Calculated properties

Task: estimate the r2SCAN shifted to the HSE06 gap result for RuS3O9 in Cc.
Answer: n(589 nm) at 11° from c 1.87, refractive index along the b axis at 589 nm 1.93 and real part of the refractive index at 589 nm with the electric field 51° off the a axis 2.38

Q: What does r2SCAN+rVV10 shifted to the HSE06 gap give for SrTe3 in P-42_1m, tetragonal?
A: The index of refraction at 589 nm for light polarized perpendicular to the c-axis is 4.86 and the RI at 589 nm (along c) is 6.07.

Q: What does r2SCAN shifted to the HSE06 gap give for KHgAsO4 in I-4?
A: The index of refraction at 589 nm for light polarized perpendicular to the c-axis is 1.77 and the RI at 589 nm (along c) is 1.72.

Task: estimate the r2SCAN shifted to the HSE06 gap result for PbNb2O6 in R3.
Answer: index of refraction at 589 nm for light polarized perpendicular to the c-axis 2.33 and RI at 589 nm (along c) 2.40
Measurements on PbNb2O6 (changbaiite (trigonal), R3m) find a refractive index of 2.476 (at 589 nm, in the basal plane) and a refractive index of 2.485 (at 589 nm, along c).

Q: What does r2SCAN shifted to the HSE06 gap give for YTi2TaO8 in C2/m, monoclinic?
A: The real part of the refractive index at 589 nm with the electric field 4° off the a axis is 2.15, the refractive index along the b axis at 589 nm is 2.26 and the n(589 nm) nearly ⊥ ab is 2.35.

Task: estimate the r2SCAN+U shifted to the HSE06 gap result for ZnNiCoO(PO4)2 in Pnma, orthorhombic.
Answer: refractive index along the a axis at 589 nm 2.61, refractive index along the b axis at 589 nm 3.56 and RI at 589 nm (along c) 2.63

Q: What does r2SCAN shifted to the HSE06 gap give for Pb3TiO6 in Cmc2_1, orthorhombic?
A: The refractive index along the a axis at 589 nm is 3.03, the refractive index along the b axis at 589 nm is 2.59 and the RI at 589 nm (along c) is 2.53.

Task: estimate the r2SCAN+rVV10 shifted to the HSE06 gap result for Na3PuSb2Te6 in C2/m, monoclinic.
Answer: refractive index at 589 nm normal to the ab plane 3.32, refractive index along the b axis at 589 nm 3.84 and refractive index along the a axis at 589 nm 3.94

Task: estimate the r2SCAN+rVV10 shifted to the HSE06 gap result for C20H34N6NiO4 in P-1, triclinic.
Answer: real part of the refractive index at 589 nm with the electric field 31° off the a axis 1.59, n(589 nm) at 27° from the b axis 1.73 and n(589 nm) at 35° from c 1.74

Q: What does r2SCAN shifted to the HSE06 gap + spin-orbit coupling give for ordered W0.5Mo0.5Te2 in Cmm2, orthorhombic?
A: The refractive index along the a axis at 589 nm is 4.92, the refractive index along the b axis at 589 nm is 3.75 and the RI at 589 nm (along c) is 4.77.

Q: What does r2SCAN+rVV10 shifted to the HSE06 gap give for Cs2PdICl3 in Amm2?
A: The refractive index along the a axis at 589 nm is 1.67, the refractive index along the b axis at 589 nm is 1.88 and the RI at 589 nm (along c) is 1.98.

Task: estimate the r2SCAN+rVV10 shifted to the HSE06 gap result for Li2ScInCl6 in R-3, rhombohedral.
Answer: index of refraction at 589 nm for light polarized perpendicular to the c-axis 1.84 and RI at 589 nm (along c) 1.89

Q: What does r2SCAN shifted to the HSE06 gap + spin-orbit coupling give for Cs2CaAt2Cl2 in I4/mmm, tetragonal?
A: The index of refraction at 589 nm for light polarized perpendicular to the c-axis is 1.88 and the RI at 589 nm (along c) is 1.94.

Q: What does r2SCAN shifted to the HSE06 gap give for Na3BiSc2Se6 in C2/m, monoclinic?
A: The refractive index at 589 nm normal to the ab plane is 2.63, the refractive index along the b axis at 589 nm is 2.96 and the refractive index along the a axis at 589 nm is 2.96.

Task: estimate the r2SCAN+U shifted to the HSE06 gap result for Na2FeO4 in Cmcm, orthorhombic.
Answer: refractive index along the a axis at 589 nm 2.08, refractive index along the b axis at 589 nm 2.11 and RI at 589 nm (along c) 2.10

Task: estimate the r2SCAN shifted to the HSE06 gap result for Ga3O3(PO4) in R3m.
Answer: index of refraction at 589 nm for light polarized perpendicular to the c-axis 1.75 and RI at 589 nm (along c) 1.76